Simulation summary

PET-OMat-S (machine-learned potential) gives Ga$_2$Al$_3$Sb$_3$As$_2$ [Imm2] a volume per atom of 27.3 Å3/atom. AM05 gives Hf$_2$VNbN$_4$ [P3m1] (remark: doubtful: it includes the strain energy of another functional's geometry) a ΔH$_f$ of -1.39 eV atom⁻¹.